Simulation summary

Crystal; Case; Theory; Remark; Adiabatic electron affinity (EA_a) [eV]; Anion vertical detachment energy [eV]
gaseous Zr(MeCp)(OMe); name: methoxo(methylcyclopentadienyl)zirconium; r2SCAN-D4//ωB97X-D3(BJ); "not checked against measurements; a ground state's spin is unsure"; 0.35; 0.34